Simulation summary

According to r²SCAN, the (101) surface plane of monoclinic niobium vanadium chromium arsenide (Nb2VCrAs4) (P2/m) has a surface energy of 1.3 J/m².
According to r²SCAN+rVV10, trigonal Sb2SnTeZn2 (01-12) (P3m1) has a surface energy of 0.6 J/m².
According to r²SCAN, the (100) surface plane of cubic yttrium magnesium telluride (Y2MgTe4) (Fd-3m) (another cut) (remark: may be polar) has a surface energy of 0.5 J/m².
According to r²SCAN, the (131) surface plane of monoclinic yttrium magnesium zirconium nitride (YMgZrN3) (C2/m) has a surface energy of 1.1 J/m².
According to r²SCAN+U, rhombohedral FeMnO6SrY (01-12) (R3) (remark: may be polar) has a surface energy of 1.4 J/m².
At the r²SCAN level, the (103) surface plane of tetragonal VCoAl2 intermetallic (P4/mmm) shows a surface energy of 2.2 J/m².
According to r²SCAN, the (121) surface plane of tetragonal Ta5Re2Os8Al5 intermetallic (I4/m) has a surface energy of 3.3 J/m².
At the r²SCAN level, the (02-21) surface plane of rhombohedral MgTi4Mn2 intermetallic (R-3m) shows a surface energy of 1.9 J/m².
According to r²SCAN, hexagonal BMg3N3 (20-21) (P63/mmc) (remark: may be polar) has a surface energy of 1.4 J/m².
According to r²SCAN, the (111) surface plane of cubic strontium beryllium silicide (Sr4Be3Si20) (Pm-3n) (another cut) has a surface energy of 1.0 J/m².
At the r²SCAN level, the (211) surface plane of tetragonal Ti7Mn8Sn5 intermetallic (P4/m) shows a surface energy of 1.4 J/m².
At the r²SCAN level, the (041) surface of Al10Ge2O19 (Cmc21) (remark: may be polar) shows a surface energy of 1.6 J/m².
At the r²SCAN+rVV10 level, the (210) surface plane of cubic cobalt sulfide (CoS2) (Pa-3) shows a surface energy of 1.1 J/m².
According to r²SCAN, the (10-11) surface plane of rhombohedral Fe8Al intermetallic (R-3) has a surface energy of 2.5 J/m².
According to r²SCAN+rVV10, the (151) surface plane of monoclinic sodium cadmium rhenium oxide (Na5Cd4ReO10) (C2/m) has a surface energy of 0.7 J/m².
According to r²SCAN, the (11-21) surface plane of hexagonal hafnium manganese silicide (HfMnSi) (P-62m) has a surface energy of 2.0 J/m².
According to r²SCAN+rVV10, the (100) surface plane of cubic nickel telluride (NiTe2) (Fd-3m) (no spin) has a surface energy of 0.6 J/m².
According to r²SCAN, the (110) surface of Mn3Co4Ge6 (Cmm2) has a surface energy of 1.3 J/m².
According to r²SCAN, the (0001) surface plane of hexagonal titanium manganese germanide (TiMnGe) (P-62m) has a surface energy of 1.9 J/m².
At the r²SCAN level, the (310) surface plane of orthorhombic sodium aluminum telluride (NaAlTe2) (I222) shows a surface energy of 0.1 J/m².
According to r²SCAN+rVV10, the (100) surface plane of cubic sodium copper telluride (NaCuTe) (F-43m) (another cut) (remark: may be polar) has a surface energy of 0.9 J/m².
According to r²SCAN, the (113) surface plane of tetragonal ScCoPdSn intermetallic (P4/nmm) has a surface energy of 1.5 J/m².
At the r²SCAN level, the (0001) surface plane of rhombohedral vanadium copper gallium nitride (V12Cu3Ga5N4) (R3) shows a surface energy of 2.5 J/m².
At the r²SCAN level, the (10-14) surface of AcNi2Ge (R-3m) (no spin) shows a surface energy of 1.1 J/m².
At the r²SCAN level, the (141) surface plane of orthorhombic vanadium iron boride (VFe2B4) (Immm) shows a surface energy of 2.6 J/m².
According to r²SCAN, the (100) surface plane of orthorhombic calcium zinc sulfide (Ca3Zn2S5) (Pnma) has a surface energy of 0.5 J/m².
At the r²SCAN level, the (211) surface of Ge2ClF3 (P213) (remark: perhaps lowered by a distortion) shows a surface energy of 0.1 J/m².
According to r²SCAN, the (101) surface of LiSn2N3 (Cmc21) (remark: may be polar) has a surface energy of 1.7 J/m².
According to r²SCAN, the (100) surface plane of orthorhombic cesium silver antimonide (Cs2AgSb) (Cmcm) has a surface energy of 0.2 J/m².
At the r²SCAN level, the (100) surface of Mn2NbSn (Fm-3m) shows a surface energy of 1.5 J/m².
According to r²SCAN, the (103) surface plane of tetragonal chromium thorium nitride (CrTh2N4) (I4/mmm) has a surface energy of 1.4 J/m².
According to r²SCAN, the (20-21) surface of TaFe2 (P63/mmc) has a surface energy of 2.9 J/m².